[r2SCAN+rVV10//rev-vdW-DF2] F loss from CH3F* to give CH3* and F* on the Si-terminated (10-11) facet of hexagonal-phase MoSi2 (remark: not checked against measurements): reaction energy (each species adsorbed separately) = -2.40 eV
[a collision-limit estimate on r2SCAN-D4//PBE0-D3(BJ)] gas-phase reaction GaF3(NMe3) → GaF3 + NMe3 (remark: not checked against measurements): log10 of an upper bound on the high-pressure rate constant in s⁻¹ (200 °C) = -1.8, log10 of an upper bound on the high-pressure rate constant in s⁻¹ (300 °C) = 1.7, log10 of an upper bound on the high-pressure rate constant in s⁻¹ (400 °C) = 4.2
[optB86b-vdW on r2SCAN geometries] cubic WN in Pm-3m, migration of the Ni interstitial (remark: not checked against measurements; a lower path may be missing): migration barrier (in all three dimensions) = 5.34 eV, solution energy at the highest saddle (against bulk Ni) = 6.98 eV
[rev-vdW-DF2 on r2SCAN+rVV10 geometries] single Sb atom on freestanding monolayer h-BN with one B vacancy (remark: not checked against measurements; the top is a crossing of two electronic states; leaving the opening costs more): barrier to pass through the sheet from where it lands = 6.22 eV